DFT results

atomistic model 2 of SiO₂ on the (110) surface of silicon, Si dangling bond (backed by three Si, a centre of the Pb family) (charge 0; spin moment 1 μB; 2.2 Å into the Si from the interface; nearest its centre are Si at 0.0 Å, Si at 2.3 Å and Si at 2.3 Å) in a stack
functional: PBEsol on HSE06 geometries
remark: atoms' shifts narrowly missed their lab check; one small model of the interface
initial-state Si 2p XPS shift produced by the defect at a single atomic site 0.0 Å from its center: 0.11 eV
change in Si 2p binding energy on introducing the defect (initial-state model, 3-atom average at 2.3 Å from the defect centre): 0.03 eV
initial-state Si 2p XPS shift produced by the defect at a single atomic site 3.3 Å from its center: -0.02 eV
initial-state O 1s XPS shift produced by the defect at a single atomic site 3.3 Å from its center: -0.02 eV
defect-induced Si 2p core-level binding energy shift (initial-state approximation, single atom at 3.6 Å from the defect centre, lower-valued of 2 groups there): -0.01 eV
initial-state ΔBE(Si 2p) due to the defect (single atom, higher ΔBE of 2 site types 3.6 Å from defect center): 0.05 eV